Q: What does r2SCAN+rVV10 give for neutral antisite Mo on the Nb sublattice in trigonal MoNbSe3Te in P3m1 (24-atom cell)?
A: The density of states within about 0.4 eV of the Fermi level is 0.352 states/eV per atom.

Task: estimate the rev-vdW-DF2 result for orthorhombic Si3C in Imm2.
Answer: density of states within about 0.4 eV of the Fermi level 0.120 states/eV per atom

Task: estimate the r2SCAN result for hexagonal Pd3Mn3SiGe2 in P-62m.
Answer: density of states within about 0.4 eV of the Fermi level 0.402 states/eV per atom, spin polarisation near the Fermi level -20.13 % and largest spin moment on one atom 3.865 μB

Q: What does r2SCAN give for tetragonal NiTiSi2 in P4/mmm?
A: The density of states within about 0.4 eV of the Fermi level is 0.468 states/eV per atom.